formula & space group & system & theory & remark & result \\
\hline
pristine Ru(0001) & - & reaction ethanedithiol → C2H5S2* + H* (by C-H scission; ethanedithiol = 1,2-ethanedithiol), 1.01 nm² cell & RPBE//r2SCAN+rVV10 & not checked against measurements & energy change from isolated reactants to adsorbed products, surface annealed -1.32 eV \\
gaseous SiMeBr2⁺ & - & singlet, cation of: dibromo(methyl)silicon & ωB97X-D3(BJ) & - & Si–C separation 1.819 Å; Si(center)–Br(ligand) distance 2.110 Å; θ(Br–Si–Br) 118 °; Br–Si–C interatomic angle 121 ° \\
gas-phase dissociative electron attachment e⁻ + SnMe(NMe2) → Sn(NMe2) + CH3⁻ & - & - & r2SCAN-D4//ωB97X-D3(BJ) & not checked against measurements & 0 K thermochemical threshold energy 2.37 eV \\
N2H4 adsorbed on Ni(111) & - & - & detailed balance with unit sticking on r2SCAN+rVV10//rev-vdW-DF2 & the same calculation in rev-vdW-DF2 missed its lab check on binding energies & log10 k$_{des}$(200 °C) in s⁻¹ 2.3; log10 k$_{des}$(300 °C) in s⁻¹ 4.8; log10 k$_{des}$(400 °C) in s⁻¹ 6.6 \\
Os & P63/mmc & W migration by the vacancy mechanism, on Os's site, paired with a vacancy of Os & r²SCAN & - & Bader atomic charge of tungsten in the transition-state configuration 1.04 e; μ(W) at the transition state 0.0 μB; transition-state relaxation volume 0.9 Å³; shortest W–Os separation in the transition-state geometry 2.67 Å \\
low-density amorphous InGaZnO$_4$ (4.75 g/cm³) & - & In atom (bonded to 4 O and 1 H; to 5 O without the defect; 2.14 Å from the defect) at an O vacancy holding one H (charge +1; as H on metal; the missing O was bonded to 3 In; nearest metals In at 1.9 Å, In at 2.1 Å, In at 2.1 Å, Zn at 3.2 Å and Zn at 3.4 Å) & HSE06 on r2SCAN geometries & such values missed their lab check, which had only other elements; a learned potential made the glass & C_Q(¹¹⁵In) 337 MHz \\
amorphous Si$_3$N$_4$ (NH$_2$: 4.3 nm⁻², NH: 4.3 nm⁻²) & - & C atom (in C6MoO6; bonded to O and Mo; 4.0 Å above the adsorbate-free surface's top heavy atom) of reacted Mo(CO)6 (turned into C6H2MoNO6 (with NH2 from the slab, on Si)), coverage 0.86 per nm² & HSE06 ΔSCF on r2SCAN+rVV10 geometries & not checked against measurements; one small patch, and a learned potential made the glass; the surface is metastable, as it has a lower form; other products may be lower & core-level C 1s binding-energy shift (relative to C bonded to O and Mo in gaseous hexacarbonylmolybdenum) -2.98 eV \\
OH-terminated amorphous HfO$_2$ (6.7 OH nm⁻²) & - & Si atom (in Cl5Si2; bonded to 3 Cl and Si) of reacted Si2Cl6 (split into Cl5Si2 (on O) and Cl (with no bond to the surface)), coverage 0.84 per nm² & HSE06 ΔSCF on r2SCAN+rVV10 geometries & its lab check passed, but had no case like this; one small patch, and a learned potential made the glass; other products may be lower & Si 2p3/2 XPS binding energy referred to the vacuum level of the surface before adsorption and calibrated to a single measured peak 107.57 eV \\